Crystal & Symmetry & Theory & Polycrystalline transverse sound velocity [km s⁻¹] & Θ$_{D}$ (elastic) [K] \\
\hline
In2GaBP4 & Pmm2 & DFT (PBEsol) & 3.197 & 389.8 \\
AlGeP & #156 & DFT (PBEsol) & 3.710 & 441.9 \\